Simulation summary

band alignment in G0W0 (on r2SCAN's bands) gives the (03-32) surface plane of Sc2TeO6 (P321, No. 150) (remark: about 0.4 eV more on a face of like energy) an ionisation potential of the most stable crystal face from one-shot GW of 8.82 eV and a G0W0 electron affinity of 3.02 eV. band alignment in G0W0 (on r2SCAN's bands) predicts that the (0001) surface plane of SrBe3O4 (P-62c, No. 190) (remark: from the mean of two faces 1.7 eV apart) has an ionisation potential of the most stable crystal face from one-shot GW of 7.13 eV and a G0W0 electron affinity of 0.34 eV. band alignment in G0W0 (on r2SCAN's bands) predicts that the (1 0 1) surface plane of KAg2AsSe4 (I-42m, No. 121) (remark: about 1.1 eV more on a face of like energy) has an ionisation potential of the most stable crystal face from one-shot GW of 4.37 eV and a G0W0 electron affinity of 3.53 eV. band alignment in G0W0 (on r2SCAN's bands) gives the (0 1 0) surface plane of Mg2ZnTe3 (Cc, No. 9) an ionisation potential of the most stable crystal face from one-shot GW of 6.90 eV and a G0W0 electron affinity of 3.37 eV.